First-principles data

Compound & Space group & System & Theory & Remark & Result \\
\hline
beta-Si3N4 & P63/m & interstitial Rh, charge +2, spin 1/2, about Ci symmetry & PBEsol on HSE06 geometries & - & spin population summed over all N atoms 0.30 electrons; spin population summed over all Rh atoms 0.69 electrons; spin population summed over all Si atoms 0.01 electrons \\
RuO$_2$ & P4$_2$/mnm, #136 & B bound to the Ru vacancy, B coordinated by 3 O, vacancy formation energy included, referenced to α-rhombohedral B and elemental Ru & PBEsol on rescaled r2SCAN geometries & not checked against measurements; run without spin, though r2SCAN would give the crystal moments & energy of solution ΔE$_{sol}$ (ZPE not included) -1.20 eV \\
fluorinated (-111) surface of monoclinic HfO$_2$, carrying 18.3 F per nm², after 4.6 exchanges per nm², each of an O for 2 F & - & one impact of a neutral 25 eV Ar atom, normal incidence, impact line 0.85 Å from a F atom 2.1 Å below the top and 1.61 Å from a Hf atom 2.9 Å below the top, slab at 0 K, at peak force on the projectile & r2SCAN molecular dynamics & the total energy wasn't well conserved; one trajectory, not a mean & projectile kinetic energy 14.21 eV \\
5-layer-thick WS$_2$ nanosheet stacked in the order AbA, BaB, AbA, BaB, AbA & - & sites labeled bottom to top, uppercase for anions and lowercase for cations & rev-vdW-DF2 & not checked against measurements; this method probably binds layers somewhat too strongly & interlayer binding energy E$_b$ per interface 22.87 meV Å⁻² \\
alpha-Ga$_2$O$_3$ & R-3c, #167 & sulfur on the oxygen site, 1e20 neutral defects per cm³ at 300 K, in the relaxation time approximation & r2SCAN + T-matrix and Boltzmann transport & this method missed its lab check & vibrational frequency below which modes carry 50% of the phonon heat flux 2.5 THz; Λ$_{ph}$ at 50% cumulative κ$_{ph}$ 69 nm \\
bare rutile-phase TiO$_2$(110) slab & - & reaction Ti(OiPr)* + iPrOH(g) → Ti(OiPr)2* + H* (on O) at a top Ti atom (originally bonded to 5 O), A = 1.15 nm² per surface cell & ωB97M-V//r2SCAN+rVV10 & not checked against measurements; a state may be metastable; sensitive to the slab's thickness & energy of reaction for ligand uptake -0.05 eV \\
second transition state in the aqueous oxidation of the Si-C bond of Si(OSiH3)2(OH)-CH3 (a cluster model of a low-k organosilicate) by H2SO5 & - & 3 further explicit waters, etchant at 1 mol/L, its parts already together, multistep oxidation; at this point: C-O forms, Si-C breaks, O-O breaks and 2 H transfers & ωB97M-V/SMD//B3LYP-D4 & probably too high, as this functional overestimates saddles with a long O-O bond & Wiberg bond index of the Si–C bond to the leaving group 0.53; IAO charge on the central Si atom 1.81 e; IAO-derived partial atomic charge on the C being displaced -0.77 e \\
aqueous conversion of [Co(C2H8N2)(OH)(H2O)3]²⁺ (octahedral, singlet, ligand bound by 2 amine N) to [Co(C2H8N2)(OH)(H2O)3]²⁺ (octahedral, quintet, ligand bound by 2 amine N) & - & ligand, in any protonation state: ethylenediamine & r2SCAN-D4/SMD//B3LYP-D4 with no outer waters & not checked against measurements & ΔG° at 25 °C 56.3 kJ/mol \\
gaseous LaCl2(NiPr2) & - & name: dichloro(diisopropylamido)lanthanum & ωB97X-D3(BJ) & - & La(center)–Cl(ligand) distance 2.646 Å; La–N separation 2.257 Å; θ_Cl-La-Cl 128 degrees; smallest chlorine–lanthanum–nitrogen angle 115 degrees; largest ∠Cl–La–N 116 degrees \\
non-crystalline Ga-Zn oxide of metal composition Ga:Zn = 1:1 & - & H atom (of a hydroxyl; nearest O at 0.961 and 2.33 Å; its O has Ga at 1.87 Å (which has 4 O), Zn at 2.10 Å (4 O)) at interstitial H (charge -1; as a hydroxyl; nearest metals Ga at 2.4 Å, Ga at 2.6 Å, Zn at 2.7 Å, Ga at 2.8 Å and Ga at 2.8 Å) & DFT (r2SCAN) & such values missed their lab check, which had only other elements; a learned potential made the glass; metals trap two of the electrons & ²H quadrupole coupling constant C_Q 0.313 MHz; EFG asymmetry parameter η 0.03 \\
Co & P6$_3$/mmc, #194 & sulfur interstitial, ferromagnetic, energetically preferred site, S with 7 Co neighbors, S referenced to gas-phase S$_2$ & r2SCAN on rescaled RPBE geometries & not checked against measurements; this functional tends to overestimate metals' moments & energy of solution ΔE$_{sol}$ (ZPE not included) 2.13 eV; ZPE-corrected solution energy (ZPE from RPBE) 2.19 eV \\
polar orthorhombic (Pca21) ZrO2 with Y on 6.25% of the cation sites and W on 3.12% of the cation sites & - & stress-free, one quasi-random Zr29Y2WO64 cell, single domain, axis 1 the long one and 3 along the polarization as counted from fluorite & DFT (LDA) & not checked against measurements & stiffness tensor element c$_{44}$ 85 GPa; stiffness tensor element c$_{55}$ 89 GPa; stiffness tensor element c$_{66}$ 125 GPa \\
bare Al(111) slab & - & surface Al atom (bonded to 8 Al, and to N of the adsorbate; level with the adsorbate-free surface's top heavy atom; one of 2 alike) beside the adsorbed product of the step N2H4 → NHNH2* + H* (N2H4 dissociates at a bond to H), adsorbed at a surface density of 0.91 × 10¹⁴ per cm² & RPBE ΔSCF on r2SCAN+rVV10 geometries & its lab check passed, but had no case like this; the product may have lower forms & Al 2p3/2 binding energy (referenced to the Fermi level, calibrated to one measured line) 73.02 eV; Al 2p3/2 relative binding energy (substrate line set to zero) 0.37 eV \\
interstitial O near the interface of SiO2 on 4H-SiC(11-20) & - & 0.6 Å into the amorphous SiO2 from interface 1, bonded to 2 Si at charge +2, bonded to 2 Si at charge -2 & hybrid DFT (HSE06) & one site in one model; its rebonding leaves an atom further out short of a bond; its depth differs with its charge & net spin moment, q = -2 0.00 Bohr magnetons; length of the shortest bond formed by the O atom, with Si, charge state -2 1.587 Å; q$_{IAO}$(O), charge state -2 -0.93 e \\
stibnite Sb2S3 & Pnma & As on S's site, on the 4c site with 3 Sb neighbours at a mean 2.72 Å, with the pure elements as reservoirs & rev-vdW-DF2 with HSE06 band edges & not checked against measurements & formation energy with the Fermi level at midgap 1.14 eV; defect charge state q (E$_F$ at midgap) -1 e \\
reaction Si$_3$H$_8$* → SiH$_3$SiH$_2$* + SiH$_3$* on Si-terminated TaSi$_2$(10-12) precovered with 7.9 CH$_3$ per nm² & - & lateral cell area: 1.53 nm² & RPBE//rev-vdW-DF2 & not checked against measurements; the surface itself rearranges; the layer rearranges into a lower form than its reference; an adsorbed state may be short-lived; it may split as it lands; the layer rearranges into a higher form than its reference, and a lower one may exist; the layer has a lower arrangement that the search missed & ΔE of reaction with adsorbates at infinite separation 0.53 eV \\